Computed values

r2SCAN meta-GGA gives the Bi_{Si}-H_{i} associate in c-Si (charge 0, C3v symmetry, local vibrational mode: the highest of 2, mainly a stretch of Si-H) an ω_harm of 1834 cm⁻¹, a harmonic wavenumber for a supercell of 64 lattice sites with single-k-point sampling of 1810 cm⁻¹, a harmonic frequency with the defect's H replaced by D of 1314 cm⁻¹ and a harmonic wavenumber for ²⁸Si → ³⁰Si substitution at a site 1.54 Å from the H atom of the defect of 1832 cm⁻¹.